DFT results

compound  case  theory  remark  net Rh growth per cycle (200 °C) [atoms/nm²]
thermal ALD Rh on Rh(111), pulse sequence [RhCl(PF3)2]2 → N2O  doses: 10 Pa for 2 s then 100 Pa for 10 s, with 5 s purges  a mean-field microkinetic model on rev-vdW-DF2 (worse than guessing on published processes)  this model missed its lab check; no growth of Rh, with solid RhO2 favoured; that may be false, as this functional puts deposition too far uphill; not yet steady  0.011